Calculated properties

| formula | space group | case | method | isotropic ¹⁴N hyperfine coupling a [MHz] | axial ¹⁴N hyperfine coupling b (A∥ = a + 2b) [MHz] | quadrupole coupling eQVzz/h of ¹⁴N [MHz] | net spin on the atom (in its Voronoi cell) [electrons] |
|---|---|---|---|---|---|---|---|
| beta-Si3N4 | P63/m | Zn on Si's site, charge 0, spin 1, about Cs symmetry, nucleus: N with 2 Si at 1.74 to 1.75 Å and 1 Zn at 1.95 Å, with the most spin | PBEsol on HSE06 geometries | 7.82 | 13.4 | 2.86 | 0.554 |